At the DFT (r2SCAN) level, LuSc$_3$Ru$_6$Ni$_2$ (space group R3m) shows a cell volume per atom of 15.8 Å³/atom.

According to PBEsol+D3(BJ), LaInSe$_2$ (space group Pm) has a N(E) within ~0.4 eV of E$_F$ of 0.093 states/eV per atom.

According to DFT (PBEsol), V$_2$CrSi$_6$ (space group C222) (+1% biaxial strain in the (100) plane) has a cell volume per atom of 12.4 Å³/atom.

According to LC-ωPBE, GeCl$_3$F$_3$Si (space group C2/m) (at 1 GPa) has a theoretical E$_g$ (direct) of 11.94 eV.

At the DFT (PBEsol) level, Y$_2$Pd$_5$Si$_2$ (space group P4/mmm) shows a formation enthalpy of -0.99 eV atom⁻¹.

At the DFT (PBEsol) level, MnN (space group I4/mmm) (+1% biaxial strain in the (001) plane) shows an average in-plane normal stress (+ tensile, − compressive) of 4.899 GPa.

At the SG4 level, Mg$_2$ScAs$_2$ (space group P$\bar{3}$m1) shows a theoretical electronic band gap of 0.00 eV.

At the PBEsol+SOC level, MgTaOs$_2$ (space group P4/mmm) shows a N(E) within ~0.2 eV of E$_F$ of 0.662 states/eV per atom, a mean magnitude of the group velocity on the Fermi surface of 3.877 10⁵ m/s, a modulus of rigidity (Hill average) of 108.5 GPa, an E$_{Hill}$ of 277.6 GPa, a second-order elastic constant C$_{11}$ of 362.8 GPa and a second-order elastic constant C$_{12}$ of 171.2 GPa.